triclinic Y2MoO12Se3 (P-1); r2SCAN; elastic constant C44 23.0 GPa; elastic constant C55 33.1 GPa; elastic constant C66 52.3 GPa; elastic constant C14 1.3 GPa; elastic constant C15 7.7 GPa; elastic constant C16 -13.9 GPa
monoclinic Ca(BF4)2 (calcium tetrafluoroborate) (C2/c); r2SCAN; elastic constant C44 1.7 GPa; elastic constant C55 10.6 GPa; elastic constant C66 13.5 GPa; elastic constant C15 -3.2 GPa; elastic constant C25 -1.3 GPa; elastic constant C35 -5.6 GPa
monoclinic Zr3Hf2YN6 (C2/m); r2SCAN; elastic constant C44 206 GPa; elastic constant C55 149 GPa; elastic constant C66 142 GPa; elastic constant C15 28.6 GPa; elastic constant C25 -15.7 GPa; elastic constant C35 -10.3 GPa
tetragonal GaNi7Sb2As2 (I4/mmm); r2SCAN; elastic constant C11 180 GPa; elastic constant C12 106 GPa; elastic constant C13 87.8 GPa; elastic constant C33 237 GPa; elastic constant C44 52.8 GPa; elastic constant C66 80.2 GPa